Simulation summary

Compound, Case, Theory, Remark, Result
"hydroxylated (-111) surface of monoclinic HfO2 (2.3 terminal OH/nm², 2.3 bridging OH/nm², 2.3 H2O/nm²)", "surface O atom (bonded to H and Hf, and to Hf of the adsorbate; donating an H bond to O; 0.3 Å below the adsorbate-free surface's top heavy atom; one of 2 alike) beside reacted Hf(NEtMe)4 (turned into C12H33HfN4 (with H from the slab, on Hf and O)), coverage = 0.76/nm2", r2SCAN ΔSCF on r2SCAN+rVV10 geometries, "its lab check passed, but had no case like this; other products may be lower", binding energy Eb of the oxygen 1s level with respect to the vacuum level of the surface without adsorbates (calibrated to one measured line) 535.73 eV; O 1s chemical shift referenced to the substrate's own O 1s line 0.99 eV; ΔBE_initial(O 1s) vs. substrate peak 0.27 eV; ΔBE_final(O 1s) vs. substrate peak 0.72 eV
(0001)-oriented β-Si3N4 with surface concentrations of 6.0 × 10¹⁴ OH/cm² and 6.0 × 10¹⁴ NH/cm², "O atom (bonded to C and Al; accepting 2 H bonds from O) of intact adsorbed AlMe2(OiPr), coverage = 0.67/nm2", r2SCAN ΔSCF on r2SCAN+rVV10 geometries, "its lab check passed, but had no case like this; the surface is metastable, as it has a lower form", binding energy Eb of the oxygen 1s level with respect to the vacuum level of the surface without adsorbates (calibrated to one measured line) 536.70 eV
bare W(110) slab, "O atom (bonded to C and Al, and to W of the surface) of intact adsorbed AlMe2(OiPr), coverage = 0.88/nm2", RPBE ΔSCF on r2SCAN+rVV10 geometries, "its lab check passed, but had no case like this; at best metastable, as a reacted form is lower", "O 1s BE (vs. EF, one-point calibration to experiment) 531.67 eV"
"hydroxylated α-Al2O3(0001), with 15.3 bridging OH per nm²", "surface O atom (bonded to H and 2 Al, and to W of the adsorbate; 0.1 Å above the adsorbate-free surface's top heavy atom) beside the adsorbed product of the step O-H* + O-WCl4* → (O)2WCl3* + HCl (earlier: WCl5 binds at O-H and loses Cl as HCl), coverage 0.73 per nm²", r2SCAN ΔSCF on r2SCAN+rVV10 geometries, "its lab check passed, but had no case like this; the product may have lower forms", binding energy Eb of the oxygen 1s level with respect to the vacuum level of the surface without adsorbates (calibrated to one measured line) 536.56 eV; O 1s chemical shift referenced to the substrate's own O 1s line 2.32 eV; ΔBE_initial(O 1s) vs. substrate peak 2.04 eV; ΔBE_final(O 1s) vs. substrate peak 0.28 eV
bare anatase TiO2(101), "O atom (bonded to H and O, and to Ti of the surface; donating an H bond to O) of intact adsorbed H2O2, coverage 0.86 per nm²", r2SCAN ΔSCF on r2SCAN+rVV10 geometries, "less sure, as electrons probably drifted into a level that the hole pulls down", binding energy Eb of the oxygen 1s level with respect to the vacuum level of the surface without adsorbates (calibrated to one measured line) 539.88 eV; O 1s chemical shift referenced to the substrate's own O 1s line 4.30 eV; ΔBE_final(O 1s) vs. substrate peak 2.01 eV
"hydroxylated hexagonal La2O3(0001), with 10.0 OH per nm²", "surface O atom (bonded to 4 La; 3.1 Å below the adsorbate-free surface's top heavy atom) beside intact adsorbed HCOOH, coverage 0.83 per nm²", r2SCAN ΔSCF on r2SCAN+rVV10 geometries, "its lab check passed, but had no case like this; one of several forms of this termination; the surface is metastable, as it has a lower form; at best metastable, as a reacted form is lower; a bond of the surface opens; a little less sure, as it converged slowly", binding energy Eb of the oxygen 1s level with respect to the vacuum level of the surface without adsorbates (calibrated to one measured line) 531.81 eV
bare (010) β-Ga2O3, "O atom (bonded to C; O-C 1.14 Å; one of 3 alike) of intact adsorbed Mo(CO)6, coverage = 0.73/nm2", r2SCAN ΔSCF on r2SCAN+rVV10 geometries, "its lab check passed, but had no case like this; the surface is metastable, as it has a lower form", binding energy Eb of the oxygen 1s level with respect to the vacuum level of the surface without adsorbates (calibrated to one measured line) 539.61 eV; O 1s chemical shift referenced to the substrate's own O 1s line 3.27 eV; ΔBE_initial(O 1s) vs. substrate peak 2.91 eV; ΔBE_final(O 1s) vs. substrate peak 0.36 eV
"TiN(111), with a full layer of O in the places of the next N, and H on one O in three", "surface O atom (bonded to 3 Ti; accepting an H bond from N; 0.1 Å below the adsorbate-free surface's top heavy atom; one of 3 alike) beside reacted Hf(NEtMe)4 (turned into C12H35HfN4 (with H3 from the slab, on O)), coverage 0.62 per nm²", RPBE ΔSCF on r2SCAN+rVV10 geometries, "its lab check passed, but had no case like this; an idealized termination; other products may be lower; the hole is probably overscreened in this small cell", "O 1s BE (vs. EF, one-point calibration to experiment) 530.32 eV"
"SiO2(101) (α-cristobalite, single SiOH: 4.9 nm⁻²)", "O atom (in CoHO2; bonded to O and Co; accepting an H bond from O) of the adsorbed product of the step O-Co(C5H5)* + H2O2 → O-Co(OOH)* + CpH (earlier: CoCp2 binds at O-H and loses Cp as CpH), coverage = 0.61/nm2", PBEsol ΔSCF on r2SCAN+rVV10 geometries, "its lab check passed, but had no case like this; the product may have lower forms", binding energy Eb of the oxygen 1s level with respect to the vacuum level of the surface without adsorbates (calibrated to one measured line) 537.93 eV; O 1s chemical shift referenced to the substrate's own O 1s line -0.01 eV
clean m-ZrO2(-111), "O atom (bonded to C, and to Zr of the surface) of intact adsorbed EtCOOH, coverage = 0.75/nm2", HSE06 ΔSCF on r2SCAN+rVV10 geometries, "its lab check passed, but had no case like this; at best metastable, as a reacted form is lower; a bond of the surface opens", binding energy Eb of the oxygen 1s level with respect to the vacuum level of the surface without adsorbates (calibrated to one measured line) 536.13 eV; O 1s chemical shift referenced to the substrate's own O 1s line 0.96 eV
amorphous InGaZnO4 with 6.9 OH per nm², "surface O atom (bonded to Ga and Zn, and to Sn of the adsorbate; 0.8 Å below the adsorbate-free surface's top heavy atom) beside the adsorbed product of the step O-SnBr3* + H2O → O-SnBr2(OH)* + HBr (earlier: SnBr4 binds at O-H and loses Br as HBr), coverage 0.86 per nm²", r2SCAN ΔSCF on r2SCAN+rVV10 geometries, "its lab check passed, but had no case like this; one small patch, and a learned potential made the glass; the surface is metastable, as it has a lower form; the product may have lower forms", binding energy Eb of the oxygen 1s level with respect to the vacuum level of the surface without adsorbates (calibrated to one measured line) 535.33 eV; O 1s chemical shift referenced to the substrate's own O 1s line 0.78 eV; ΔBE_initial(O 1s) vs. substrate peak 0.35 eV; ΔBE_final(O 1s) vs. substrate peak 0.43 eV
4H-SiC(0001) with a monolayer of OH (one on each top Si site), "surface O atom (bonded to H and Si, and to Al of the adsorbate; donating an H bond to O; 0.1 Å above the adsorbate-free surface's top heavy atom) beside intact adsorbed AlMe3, coverage = 1.02/nm2", HSE06 ΔSCF on r2SCAN+rVV10 geometries, "its lab check passed, but had no case like this; an idealized termination", binding energy Eb of the oxygen 1s level with respect to the vacuum level of the surface without adsorbates (calibrated to one measured line) 537.31 eV
(111)-oriented bixbyite Y2O3 with a bare surface, "O atom (in CHO2; bonded to C, and to 2 Y of the surface) of reacted HCOOH (split into CHO2 (on Y) and H (on O)), coverage = 0.52/nm2", PBEsol ΔSCF on r2SCAN+rVV10 geometries, "its lab check passed, but had no case like this; other products may be lower", binding energy Eb of the oxygen 1s level with respect to the vacuum level of the surface without adsorbates (calibrated to one measured line) 537.08 eV; O 1s chemical shift referenced to the substrate's own O 1s line 3.03 eV
bare Ti(0001) slab, "O atom (bonded to 3 Ti of the surface) of reacted acetylacetone (enol) (split into C5H7O (on Ti), O (on Ti) and H (on Ti)), coverage = 0.84/nm2", RPBE ΔSCF on r2SCAN+rVV10 geometries, "its lab check passed, but had no case like this; other products may be lower", "O 1s BE (vs. EF, one-point calibration to experiment) 530.21 eV"
"dimerized Ge(100) (2×1) fully covered by OH/H pairs, one per dimer, with the OH groups in line along one side of the row", "O atom (in C9H21O3Ti; bonded to C and Ti; one of 3 alike) of the adsorbed product of the step O-H* + Ti(OiPr)4 → O-Ti(OiPr)3* + iPrOH, coverage = 0.78/nm2", r2SCAN ΔSCF on r2SCAN+rVV10 geometries, "its lab check passed, but had no case like this; the product may have lower forms", binding energy Eb of the oxygen 1s level with respect to the vacuum level of the surface without adsorbates (calibrated to one measured line) 535.84 eV
"hydroxylated wurtzite ZnO(10-10), with 3.0 terminal OH, 3.0 bridging OH and 3.0 H2O per nm²", "O atom (in CHO2; bonded to C, and to Zn of the surface) of reacted HCOOH (split into CHO2 (on Zn) and H (on O)), coverage 0.75 per nm²", r2SCAN ΔSCF on r2SCAN+rVV10 geometries, other products may be lower, binding energy Eb of the oxygen 1s level with respect to the vacuum level of the surface without adsorbates (calibrated to one measured line) 536.54 eV; O 1s chemical shift referenced to the substrate's own O 1s line 1.59 eV; ΔBE_initial(O 1s) vs. substrate peak 0.23 eV; ΔBE_final(O 1s) vs. substrate peak 1.36 eV